Simulation summary

Crystal  Symmetry  System  Theory  Remark  Result
amorphous SiO2 with 4.1 OH per nm²  -  P atom (in a molecule with no bond to the surface; bonded to 3 O and C) of intact adsorbed BuPO3H2, coverage 0.69 per nm²  r2SCAN on r2SCAN+rVV10 geometries  one small patch, and a learned potential made the glass; the surface is metastable, as it has a lower form  Q_Bader of P (ground state) 3.42 e; QTAIM charge of P in the presence of the core hole, including the hole's charge 2.73 e; Bader electron gain ΔN of the adsorbate in response to core ionization (overestimates the transferred charge) 0.09
4H-carborundum  -  P-O pair (P_C–O_i), 4H polytype, charge -1, on the C site with 4 Si at 1.89 Å, atom: P with 4 Si at 2.14 to 2.19 Å, part of the defect  r²SCAN  -  QTAIM atomic charge of P in the ground state -2.03 e
hexagonal gallium(III) nitride  -  F-P pair (F_N–P_N), charge 0, atom: P with 4 Ga at 2.22 to 2.28 Å, part of the defect  r²SCAN  -  QTAIM atomic charge of P in the ground state -1.03 e
a-Al2O3 (7.2 F/nm²)  -  P atom (bonded to 3 H, and to Al of the surface) of intact adsorbed PH3, surface coverage 0.90 nm⁻²  r2SCAN on r2SCAN+rVV10 geometries  one small patch, and a learned potential made the glass; the surface is metastable, as it has a lower form  Q_Bader of P (ground state) 1.40 e; QTAIM charge of P in the presence of the core hole, including the hole's charge 0.20 e; Bader electron gain ΔN of the adsorbate in response to core ionization (overestimates the transferred charge) 0.13
zinc-blende InP  F-43m  interstitial P, charge +1  r²SCAN  -  atoms-in-molecules (AIM) charge of one phosphorus atom 4.8 Å from the defect's center -0.80 e
Ru(0001), with a quarter layer of O in hcp hollows (2×2)  -  P atom (in ClP; bonded to Cl, and to O and 2 Ru of the surface) of reacted PCl3 (split into ClP (on O and Ru) and 2 × Cl (on Ru)), coverage 0.99 per nm²  r2SCAN on r2SCAN+rVV10 geometries  other products may be lower  Q_Bader of P (ground state) 1.43 e; QTAIM charge of P in the presence of the core hole, including the hole's charge 0.83 e; Bader electron gain ΔN of the adsorbate in response to core ionization (overestimates the transferred charge) 1.32
β-trisilicon tetranitride  P63/m, No. 176  P-vacancy pair (P_Si–V_N), charge 0, on the N site with 3 Si at 1.73 to 1.74 Å, atom: P with 3 N at 1.71 to 1.72 Å, part of the defect  r²SCAN  the vacancy's electrons may be shared out unevenly  QTAIM atomic charge of P in the ground state 2.09 e
TiSi2  Fddd  interstitial P, most stable site, P takes a site of Si and pushes that atom out, P next to 4 Si and 4 Ti, host Si displaced off the lattice sites  r²SCAN  -  Bader charge on P -1.40 e; V_Bader(P) 17.8 Å3
zinc-blende GaP  F-43m  P on Ga's site, charge 0  r²SCAN  -  atoms-in-molecules (AIM) charge of one phosphorus atom 0.6 Å from the defect's center -0.03 e; mean QTAIM charge q(P) of 3 atoms 2.2 Å from the centre of the defect -0.55 e; atoms-in-molecules (AIM) charge of one phosphorus atom 2.8 Å from the defect's center -0.76 e; mean QTAIM charge q(Ga) of 3 atoms 3.4 Å from the centre of the defect 0.81 e; mean QTAIM charge q(Ga) of 2 atoms 3.9 Å from the centre of the defect 0.80 e; mean QTAIM charge q(P) of 3 atoms 4.0 Å from the centre of the defect -0.79 e
InGaZnO4 (indium gallium zinc oxide)  P2/m, No. 10  O-site P (P_O), Ga and Zn ordered in rows, charge +1, on the O site with 2 Ga at 1.90 Å and 2 Zn at 1.99 to 2.34 Å, atom: P with 1 O at 1.71 Å, 1 Zn at 2.15 Å and 2 Ga at 2.28 Å, part of the defect  r²SCAN  -  QTAIM atomic charge of P in the ground state 0.09 e
substitutional P on the Ta site in amorphous Ta2N  -  site average  r²SCAN  a learned potential made the glass  Bader charge of P -0.48 e; atomic volume of P from Bader analysis 16.6 Å3; magnetic moment on P 0.0 μB; d_min(P–X), X = any neighbouring atom 1.95 Å
clean (100) surface of TiN  -  P atom (bonded to 3 H, and to Ti of the surface) of intact adsorbed PH3, surface coverage 0.86 nm⁻²  r2SCAN on r2SCAN+rVV10 geometries  -  Q_Bader of P (ground state) 1.41 e; QTAIM charge of P in the presence of the core hole, including the hole's charge 0.21 e; Bader electron gain ΔN of the adsorbate in response to core ionization (overestimates the transferred charge) 0.84